[rev-vdW-DF2] hydroxylated (101) face of α-cristobalite SiO₂ with 4.9 OH nm⁻² present as single silanols, band of the O-H stretch of OH bonded to Hf and Si (one mode per cell) at the reacting site after the step O-Hf(NEtMe)(OH)2* + H2O → O-Hf(OH)3* + HNEtMe (earlier: Hf(NEtMe)4 binds at O-H and loses NEtMe as HNEtMe, then H2O replaces the grafted group's NEtMe with OH, releasing HNEtMe (twice)), 1.6 nm² surface cell (remark: the product may have lower forms): mean length of the stretching bonds = 0.979 Å